First-principles data

formula; symmetry; system; functional; remark; result; expt.
YbAgIn2; Cmcm; -; r2SCAN+SOC; -; calculated VBM–CBM gap 0.00 eV; -
hafnium zirconium bismuth antimonide HfZrBiSb; -; film with its surfaces parallel to the (11-20) planes, ~10 Å thick, outermost Bi replaced by Pb; HSE03; -; density of states within about 0.2 eV of the Fermi energy 0.555 states/eV per atom; -
monoclinic ordered In0.125Ga0.875N; Pm, monoclinic; C at the N position (site 7 of 8), on 1 of 16 sublattice sites; HSE06; -; "calculated largest energy gap near the Fermi level 2.241 eV; calculated HOMO-LUMO gap 0.000 eV"; -
In2Al2As3Sb; P3m1; Se substituting for Sb, 1 in 4; HSE06; -; "calculated largest energy gap near the Fermi level 0.839 eV; calculated HOMO-LUMO gap 0.000 eV"; -
GaAl2BN4; I-4; (100) surface, 8.5 Å film; HSE06; doubtful: a missing or small moment may come from starting with too little spin, or none; EA 5.70 eV; -
ZrS2I2; -; Se at the I position in a sheet, on 1 of 12 sublattice sites; r²SCAN; -; calculated HOMO-LUMO gap 0.733 eV; -
(010) monoclinic radium nitride RaN2 surface; C2/c, monoclinic; slab thickness = 8.9 Å; PET-MAD-S 1.6 (machine-learned potential); -; E_surf 0.53 J m⁻²; -
(010) monoclinic intermetallic SrLaGa2 surface; P2_1/m, monoclinic; slab thickness = 10.8 Å; r2SCAN+SOC; -; electron work function 2.95 eV; -
triclinic thallium selenide Tl2Se3; P-1, triclinic; As at the Se position (site 2 of 2), on 1 of 18 sublattice sites; PBEsol; -; calculated HOMO-LUMO gap 0.000 eV; -
Mg2OS; Pmmn; As substituting for S, 1 in 8; PBEsol; -; "total spin magnetic moment of the cell 1 μ_B; max. atomic spin moment m_s 0.347 μ_B"; -
monoclinic palladium niobium selenide PdNb2Se6; C2/m, monoclinic; -; r2SCAN+D3(BJ); -; "density 6.417 g/cc; mean nearest-neighbour (NN) spacing 2.526 angstrom; unit cell dimension a 12.53 angstrom; b 3.381 angstrom; c lattice constant 10.44 angstrom; conventional unit cell angle β 116.3 deg"; -
MgO; P63mc; -; HSE03; -; calculated VBM–CBM gap 5.01 eV; MgO (magnesia, Fm-3m): band gap = 7.8 eV
In3Se2S2; R3m; neutral S vacancy (site 1 of 2), 28-atom cell; LDA; -; density of states within about 0.4 eV of the Fermi energy 0.229 states/eV per atom; -
monoclinic MgZn2HgSTe3; Pm, monoclinic; -; MACE-MPA-0 (machine-learned potential); -; K_0 41 GPa; -
trigonal MnSeF; P3m1, trigonal; isolated sheet, 4-layer slab; HSE06; -; calculated VBM–CBM gap 0.00 eV; -
(010) monoclinic CaYO2Cl surface; C2/m, monoclinic; slab thickness = 5.9 Å; r²SCAN; -; E_surf 0.86 J m⁻²; -
monoclinic hafnium tantalum niobium sulfide HfTaNb2S8; C2/m, monoclinic; -; rVV10; -; calculated VBM–CBM gap 0.00 eV; -
monoclinic titanium copper antimonide Ti10CuSb5; C2, monoclinic; neutral O interstitial, 32 atoms per supercell, pure elements as reference; vdW-DF-cx; doubtful: it includes the strain energy of another functional's geometry; defect formation enthalpy ΔH_f -4.75 eV; -
monoclinic ruthenium bismuth arsenide RuBiAs; P2_1/c, monoclinic; -; HSE06; doubtful: it includes the strain energy of another functional's geometry; formation energy from the elements -0.21 eV/atom; -
(0001) rhombohedral intermetallic Sc4Co2Cu surface; R-3m, rhombohedral; slab thickness = 14.1 Å; PET-OMat-S (machine-learned potential); -; E_surf 0.91 J m⁻²; -
(11-20) rhombohedral intermetallic Mg2Pd3Sn2 surface; R3m, rhombohedral; slab thickness = 9.0 Å; optPBE-vdW; -; electron work function 4.33 eV; -
tetragonal calcium nickel indium silicide Ca2Ni4InSi3; P-4m2, tetragonal; neutral vacancy on the Si sublattice (4-fold site), supercell size: 30 atoms; r²SCAN; -; "average nearest-neighbor outward relaxation at the defect site 0.331 angstrom; maximum displacement of a host atom from its unrelaxed position 0.352 angstrom"; -
orthorhombic intermetallic Zr3Co3Zn2Hg; Amm2, orthorhombic; -; HSE06; doubtful: the cell isn't fully relaxed; calculated VBM–CBM gap 0.00 eV; -
(110) cubic rubidium silver nickel fluoride Rb2AgNiF6 surface; Fm-3m, cubic; slab thickness = 11.9 Å; PBEsol; -; "density of states within about 0.2 eV of the Fermi energy 0.134 states/eV per atom; spin polarization around the Fermi energy 99.69 %; max. atomic spin moment m_s 0.940 μ_B"; -